{"compound": "Co segregated at the Σ5 (310)[001] symmetric tilt grain boundary in fcc Ir", "system": "one solute atom per 0.94 nm²", "method": "RPBE", "remark": "only its sign in r2SCAN was checked against measurements", "solute-induced change in the work of separation per solute atom in the Rice-Wang model, solute staying where cleavage leaves it (negative = embrittling) [eV]": 0.24}
{"compound": "monoclinic hafnium dioxide", "space_group": "P2_1/c", "system": "manganese incorporated on the hafnium sublattice (Mn_Hf)", "method": "DD-RSH-CAM", "remark": "this charge state isn't settled", "nearest-neighbor Mn-O distance (charge state -1) [Å]": 1.86, "off-center distance of the Mn dopant, charge state -1 [Å]": 0.26, "nearest-neighbor Mn-O distance (charge state -2) [Å]": 2.08, "off-center distance of the Mn dopant, charge state -2 [Å]": 0.08}
{"compound": "CHC adsorbed on Ru(10-11)", "method": "r2SCAN+rVV10//rev-vdW-DF2", "remark": "the same calculation in rev-vdW-DF2 missed its lab check", "reaction energy of formation from gaseous CH4 and gaseous H2 [eV]": 1.64}
{"compound": "HfO2/SiO2 gate stack on Si(110)", "system": "Hf atom (bonded to 7 O at 2.03 to 2.51 Å; 4.1 Å into the amorphous HfO2 from the SiO2/HfO2 interface nearest the channel's upper face) in a stack", "method": "r2SCAN ΔSCF on HSE06 geometries", "remark": "atoms' shifts narrowly missed their lab check; one small model of the interface; a final state kept from drawing electrons into an empty level; the frozen core made Hf's shifts 21% too large in test molecules", "Hf 4f XPS peak shift towards higher binding energy from the average position inside the amorphous HfO2 [eV]": 0.01}
{"compound": "H2O2 on a free-standing MoS2 monolayer", "system": "coverage 0.72 per nm², intact", "method": "HSE06-D3//r2SCAN+rVV10", "remark": "not checked against measurements", "Ead (negative values indicate attraction to the surface) [eV]": -0.23}
{"compound": "MoF⁻ + O dissociation channel of electron attachment to an isolated MoOF molecule", "method": "B2GP-PLYP-D3(BJ)//ωB97X-D3(BJ)", "remark": "not checked against measurements; a ground state's spin is unsure", "thermodynamic energy threshold E_thr at 0 K [eV]": 5.88}
{"compound": "gas-phase reaction AlMe2(OiPr) → AlMe(OiPr) + Me", "method": "ωB97M-V//PBE0-D3(BJ)", "remark": "not checked against measurements", "ΔH_diss(298 K) of the bond [kJ/mol]": 356.8, "reaction Gibbs energy, ΔrG, at T = 298 K and p = 1 bar [kJ/mol]": 312, "reaction Gibbs energy, ΔrG, at T = 500 K and p = 1 bar [kJ/mol]": 280, "reaction Gibbs energy, ΔrG, at T = 700 K and p = 1 bar [kJ/mol]": 248}
{"compound": "amorphous In-Ga-Zn oxide (In:Ga:Zn = 2:2:1)", "system": "Ga atom (bonded to 5 O; 3.84 Å from the defect) at interstitial H (charge -1; as H on metal; nearest metals Ga at 1.8 Å, Zn at 1.9 Å, In at 2.0 Å, Ga at 3.3 Å and Zn at 3.7 Å)", "method": "LAK on r2SCAN geometries", "remark": "such values missed their lab check; a learned potential made the glass; usually not the lowest form at this charge", "⁷¹Ga quadrupole coupling C_Q (eQV_zz/h) [MHz]": -16.7}
{"compound": "the gas-phase reaction Ti(NMe2)3(OMe) → TiH(NMe2)3 + HCHO", "method": "ωB97M(2)//PBE0-D3(BJ)", "remark": "not checked against measurements; the saddle lies below the separated products", "ΔH‡ (298 K), one step [kJ/mol]": 242.3}
{"compound": "gas-phase dissociative electron attachment e⁻ + GaHEt → GaH + C2H5⁻", "method": "B2GP-PLYP-D3(BJ)//ωB97X-D3(BJ)", "remark": "not checked against measurements", "thermodynamic energy threshold E_thr at 0 K [eV]": 1.62}
{"compound": "O vacancy with added H near the amorphous Al2O3/amorphous InGaZnO4 interface", "system": "2.5 Å into the amorphous InGaZnO4 from interface 2", "method": "DFT-HSE06", "remark": "one site in one model; a nearby site is lower; a lower state of another sort isn't counted; a lower structure may be missing; the passivant doesn't stay bonded at the defect; includes a wider rearrangement of the stack; its depth differs with its charge; not checked against measurements", "reaction energy for defect passivation using H2 molecules as source or sink of atoms, Fermi level at the middle of the amorphous InGaZnO4 band gap (exothermic negative) [eV]": -2.75}
{"compound": "HfO2 with the monoclinic P21/c structure and dual cation substitution by Gd (6.25%) and Ta (6.25%)", "system": "stress-free, one quasi-random Hf28Gd2Ta2O64 cell", "method": "DFT (LDA)", "remark": "not checked against measurements", "shortest pseudocubic lattice parameter [Å]": 5.063, "length of the middle pseudocubic axis [Å]": 5.159, "longest pseudocubic lattice constant [Å]": 5.223}